Compound  Case  Functional  Remark  Relative energy of substitutional Pt, referenced to the most stable Pt state there [eV]  ΔE(Pt_Cu–V_Cu) vs. the lowest-energy Pt configuration there [eV]
Pt interface diffusion at the Cu(111) ∥ TaN(0001) CSL interface (WC-type TaN, Ta termination)  matched at 4:3 surface cells, rotated by 30°, TaN strained by -0.6% and -0.6%  RPBE  the same calculation in r2SCAN missed its lab check; an idealized interface  0.00  0.45